Calculated properties

Calculations on thermal ALD CoSi2 (substrate: CoSi2(110), termination: Co/Si, pulse order: Co(iPr-dad)2, Si2Cl6, H2) (doses: 10 Pa for 2 s then 100 Pa for 10 s then 100 Pa for 10 s, with 5 s purges, iPr-dad: 1,4-diisopropyl-1,4-diazabutadiene) with a mean-field microkinetic model on r2SCAN+rVV10//rev-vdW-DF2 (worse than guessing on published processes) (remark: this model missed its lab check; the model has no sink for the precursor's carbon, so any that stays limits growth; no growth of CoSi2, with solid Si3N4 favoured; that may be false, as this functional puts deposition too far uphill) yield a net Co GPC at 100 °C of 0.00 atoms/nm², a net Si GPC at 100 °C of 0.00 atoms/nm², a net Co GPC at 200 °C of 0.00 atoms/nm², a net Si GPC at 200 °C of 0.00 atoms/nm², a net Co GPC at 300 °C of 0.00 atoms/nm² and a net Si GPC at 300 °C of 0.0089 atoms/nm².